Computed values

1. Fe-Ga-Al compound Fe3GaAl2 (P6_3/mmc, No. 194), (10-10) surface: r2SCAN work function Φ 4.43 eV
2. Pb8Sn7IrTe16 (lead tin iridium telluride) (Cm, No. 8), (010) surface: r2SCAN+rVV10 surface energy 0.40 J m-2
3. CeNi2Si2 (cerium nickel silicide) (I4/mmm, No. 139), (112) surface: r2SCAN work function Φ 3.94 eV
4. Hf2TcPd (Fm-3m): r2SCAN net magnetic moment μ 0.00 Bohr magnetons per atom
5. In2TeS2 (Cmc2_1, No. 36): r2SCAN+rVV10 heat of formation -0.60 eV atom⁻¹
6. Th3Si2 (thorium silicide) (P4/mbm, No. 127): r2SCAN calculated density 9.71 g/cc, energy relative to the most stable decomposition products -53 meV/atom, cohesive energy (E_coh) 6.11 eV atom⁻¹, total density of states (TDOS) at EF 0.81 per eV per atom [expt.: density = 9.8 g/cm³ (X-ray)]
7. In2CrTe4 (indium chromium telluride) (P-3m1, No. 164): r2SCAN+rVV10 heat of formation -0.40 eV atom⁻¹
8. Ni3IrSi4 (nickel iridium silicide) (Pm, No. 6): r2SCAN calculated density 7.93 g/cc, energy relative to the most stable decomposition products 11 meV/atom, cohesive energy (E_coh) 5.52 eV atom⁻¹, total density of states (TDOS) at EF 0.24 per eV per atom